Simulation summary

ωB97M-V//PBE0-D3(BJ) gives the gas-phase reaction Zr(NMe2)4(NCMe) → Zr(NMe2)4 + MeCN (NCMe: acetonitrile) (remark: not checked against measurements) a bond dissociation enthalpy at 298 K of 29.0 kJ/mol, a Gibbs energy of reaction at 298 K and 1 bar of -12 kJ/mol, a Gibbs energy of reaction at 500 K and 1 bar of -41 kJ/mol and a Gibbs energy of reaction at 700 K and 1 bar of -70 kJ/mol.
LAK on r2SCAN geometries gives an O atom (bonded to 2 In and 2 Zn at 2.02 to 2.19 Å) in a-In–Ga–Zn–O with cation ratio In:Ga:Zn = 5:1:6 (defect-free, melt-quenched sample 1) (remark: such values missed their lab check; a learned potential made the glass) a quadrupole coupling C_Q of ¹⁷O of 2.34 MHz.
HSE06 ΔSCF on r2SCAN+rVV10 geometries gives a C atom (in C6H19BHfN3O2; bonded to 3 H and N; one of 6 alike) of the adsorbed product of the step B-O-H* + Hf(NMe2)4 → B-O-Hf(NMe2)3* + HNMe2 (earlier: BCl3 binds at O-H and loses Cl as HCl, then H2O replaces the grafted group's Cl with OH, releasing HCl (twice)) on hydroxylated α-cristobalite SiO$_{2}$(101) (single silanols, 4.9 OH/nm²) (θ = 0.61 nm⁻²) (remark: its lab check passed, but had no case like this; the product may have lower forms) a core-level C 1s binding energy (from the vacuum level of the adsorbate-free surface, calibrated to one measured line) of 290.77 eV.
harmonic transition-state theory on rev-vdW-DF2 predicts that the reaction SiCl2I2* → SiCl2I* + I* on Si-terminated tetragonal MoSi2(112) (remark: this method missed its lab check on barriers) has a log10 of the backward rate constant in s⁻¹ (300 °C, per site at unit coverages) of 0.8 and a log10 of the reaction probability per collision from the gas (300 °C) of 0.0.
ωB97M-V//r2SCAN+rVV10 gives GaEt3 adsorbed on Si0.5Ge0.5(100)-(2×1), with one Cl on each dimer atom (coverage 0.82 per nm², reacted: split into GaC4H10Cl (with Cl from the surface, on Cl) and C2H5 (on Ge), 1 Ga-C bond opened) (remark: not checked against measurements; one random arrangement of the alloy; other products may be lower) a reactive adsorption energy from the gas (negative if exothermic) of -1.76 eV.
HSE06 on r2SCAN geometries predicts that an O atom (of a hydroxyl; neighbours Ga at 1.89 Å (which has 4 O), Zn at 2.00 Å (4 O); H at 0.969 Å; 0.97 Å from the defect) at interstitial H (charge +1; as a hydroxyl; nearest metals Ga at 2.4 Å, Zn at 2.4 Å, Ga at 2.6 Å, In at 2.9 Å and Ga at 3.1 Å) in a-In–Ga–Zn–O with cation ratio In:Ga:Zn = 1:3:6 (remark: such values missed their lab check; a learned potential made the glass) has a quadrupole coupling C_Q of ¹⁷O of -6.57 MHz and a field-gradient asymmetry η of 0.73.
rev-vdW-DF2//r2SCAN+rVV10 predicts that a rearranged NH$_{2}$- and NH-terminated amorphous Si$_{3}$N$_{4}$ surface at an adsorbed HCl coverage of 5.2 nm⁻² (lateral cell area of 1.16 nm²) (remark: a rebuilt layer, which a real surface needn't reach; one patch of a glass that a learned potential made) has a shift of the vacuum level from the unmodified surface (against the potential deep in the slab) of 0.63 eV.
RPBE gives an isolated Ta adatom on Ir(111) (unreacted adsorbed state) (remark: the same calculation in r2SCAN+rVV10 missed its lab check) a binding energy against the free atom (positive if bound) of 7.45 eV.
CCSD(T)//ωB97X-D3(BJ) gives the gas-phase DI channel e⁻ + MoO$_{2}$S → 2e⁻ + MoOS⁺ + O (remark: not checked against measurements; some of this molecule's thresholds have a large triples correction; spin-contaminated) a thermochemical threshold energy at 0 K of 14.13 eV.
rev-vdW-DF2 gives an ordered monolayer of the thiol C6H5F9S (R-SH → RS* + ½ H2, R = 1H,1H,2H,2H-perfluorohexyl) on clean W(110) (coverage 2.83 molecules nm⁻², 1 per surface cell) (remark: this kind of calculation missed its lab check; such tilts were far too large) a tilt of the tails from the surface normal of 52 degrees.
DFT-r2SCAN predicts that an O atom (bonded to 2 In and 1 Ga; 3.24 Å from the defect) at an O vacancy holding two H (charge 0; as two H on metals; the missing O was bonded to 1 In and 2 Ga; nearest metals Ga at 1.8 Å, In at 2.1 Å, Ga at 2.5 Å, Zn at 3.3 Å and Ga at 3.4 Å) in a-In–Ga–Zn–O with cation ratio In:Ga:Zn = 2:3:1 (remark: not checked against measurements; a learned potential made the glass; with the core hole its sign may differ) has an initial-state O 1s binding-energy shift (relative to its element's mean in the defect-free film) of 0.02 eV and an initial-state O 1s binding-energy shift (relative to the same atom without the defect) of 0.02 eV.
r2SCAN+rVV10 predicts that In-doped polar orthorhombic ZrO$_{2}$ (Pca2₁) with In on 12.5% of cation sites and charge-compensating vacancies on 3.12% of O sites (σ = 0, Zr$_{28}$In$_{4}$O$_{62}$ SQS (one configuration), monodomain, direction 1 = longest axis, direction 3 = +P defined from the fluorite structure) (remark: not checked against measurements) has a piezoelectric constant e33 of -1.43 C/m², a piezoelectric constant e31 of -1.45 C/m², a piezoelectric constant e32 of -1.57 C/m², a piezoelectric constant e15 of -0.12 C/m² and a piezoelectric constant e24 of 0.66 C/m².
rev-vdW-DF2 predicts that the reaction Ta((CH3)3CN)(CH3NCH2)(N(CH3)2)2* → Ta((CH3)3CN)(N(CH3)2)2* + CH3NCH2* on Si-terminated TaSi2(10-12) (remark: this method puts whole depositions too far uphill) has a reaction energy (each species adsorbed separately) of -1.23 eV.
transition-state theory on RPBE with r2SCAN+rVV10's prefactor gives a single Mo adatom at a close-packed step, with Sb in every second site of its edge, of Mo(110) (remark: the same calculation in r2SCAN+rVV10 missed its lab check on barriers; the adatom is metastable, as it's lower once it enters or rearranges the surface; the added element's arrangement is assumed) a rate per path of hopping along the step's foot (25 °C) of 3.0 s⁻¹, a rate per path of hopping along the step's foot (100 °C) of 700 s⁻¹, a rate per path of hopping along the step's foot (250 °C) of 350000 s⁻¹ and a rate per path of hopping along the step's foot (400 °C) of 1.1e+07 s⁻¹.
DFT-r2SCAN predicts that antipolar orthorhombic (Pbca) Hf$_{0.5}$Zr$_{0.5}$O$_{2}$ with Ca on 3.12% of cation sites, compensating vacancies on 1.56% and uncompensated vacancies on 1.56% of O sites (fully relaxed Zr$_{16}$Hf$_{15}$CaO$_{62}$ supercell, one special quasi-random structure) (remark: not checked against measurements) has a shortest edge of the pseudocubic cell of 5.033 Å, a middle edge of the pseudocubic cell of 5.103 Å and a longest edge of the pseudocubic cell of 5.254 Å.
HSE06 ΔSCF on r2SCAN+rVV10 geometries gives a C atom (bonded to H and 2 C; one of 2 alike) of intact adsorbed thiophene on hydroxylated monoclinic HfO2(-111), with 2.3 terminal OH and 2.3 bridging OH per nm² (coverage 0.76 per nm²) (remark: not checked against measurements) a core-level C 1s binding-energy shift (relative to C bonded to H and 2 C in gaseous thiophene) of -0.47 eV.
PBEsol on HSE06 geometries gives a native O interstitial in B4 ZnO (charge +1, spin 1/2, about C1 symmetry, nucleus: O with 4 Zn at 1.92 to 1.99 Å, 2.82 Å from the atom with the most spin, mean of 2 alike) an isotropic ¹⁷O hyperfine coupling a of -5.99 MHz, an axial ¹⁷O hyperfine coupling b (A∥ = a + 2b) of -5.98 MHz, a quadrupole coupling eQVzz/h of ¹⁷O of -0.75 MHz and a net spin on the atom (in its Voronoi cell) of 0.036 electrons.
PBE0-D3(BJ) predicts that gaseous TiEt(NMe2)3 has a Ti-C distance (centre to ligand) of 2.112 Å, a Ti-N distance (centre to ligand) of 1.889 Å, an intrinsic atomic orbital charge on the central Ti of 1.31 e and a Bader charge on the central Ti of 2.05 e.
DFT-r2SCAN gives a three-N-backed Al dangling-bond trap near Si$_{3}$N$_{4}$ on polar-face Al$_{0.25}$Ga$_{0.75}$N (within Al$_{0.25}$Ga$_{0.75}$N at 0.7 Å from interface 1, formed by Si$_{3}$N$_{4}$ and the metal-polar (0001) surface of Al$_{0.25}$Ga$_{0.75}$N) (remark: one site in one model; the same calculation in HSE06 failed its lab check on Si and SiC) an effective correlation energy U (charge 0) of 0.89 eV.
ωB97M-V//ωB97X-D3(BJ) gives the gas-phase dissociation RuCpH⁻ → RuH + Cp⁻ (remark: not checked against measurements; a ground state's spin is unsure) a dissociation energy at 0 K of 2.52 eV.
PBE0-D3(BJ) gives gaseous Mn(CO)4 (remark: a ground state's spin is unsure) a dipole moment of 0.00 D, a HOMO energy of -6.33 eV, a calculated HOMO-LUMO gap of 3.03 eV, a zero-point energy of 87.3 kJ/mol, a standard entropy at 298 K of 402 J/(mol K) and a harmonic wavenumber of the strongest infrared band of 2062 cm-1.
r2SCAN+rVV10 predicts that a Si atom (bonded to 3 C and Cl) of intact adsorbed SiMe3Cl on clean Ru(0001) (θ = 0.99 nm⁻²) (remark: at best metastable, as a reacted form is lower) has a shortest bond length Si-C of 1.85 Å, a longest bond length Si-C of 1.86 Å, a bond length Si-Cl of 2.14 Å and a height above the adsorbate-free surface's top heavy atom of 3.9 Å.
PBEsol on rescaled r2SCAN geometries predicts that P trapped at a vacancy of Ru in RuAl (Pm-3m) (P next to 7 Ru and 4 Al, one Al atom moved from its own site to a site of Ru, including the vacancy's formation, P taken from PH3 with release of H2, removed Ru referred to the pure element) (remark: not checked against measurements) has a solution energy (without zero-point energy) of -0.40 eV and a solution energy (with zero-point energy from r2SCAN) of -0.59 eV.
DFT-r2SCAN predicts that a Ga atom (bonded to 4 O; 3.87 Å from the defect) at an O vacancy (charge 0; the missing O was bonded to 4 Ga; nearest metals Ga at 1.5 Å, Ga at 1.8 Å, Ga at 2.3 Å, Ga at 2.3 Å and Ga at 3.4 Å) in Ga$_{2}$O$_{3}$ in the amorphous state (remark: not checked against measurements; a learned potential made the glass; with the core hole its sign may differ) has an initial-state Ga 1s binding-energy shift (relative to its element's mean in the defect-free film) of -0.34 eV and an initial-state Ga 1s binding-energy shift (relative to the same atom without the defect) of 0.10 eV.